{"formula": "PdTeSe2", "sg": "P2/c", "xc": "DFT (r2SCAN)", "resistivity × MFP, worst axis [×10⁻¹⁶ Ω m²]": 22.0}
{"formula": "Zn6Au2Ba", "sg": "P4/mmm", "xc": "DFT (r2SCAN)", "resistivity × MFP, worst axis [×10⁻¹⁶ Ω m²]": 23.3}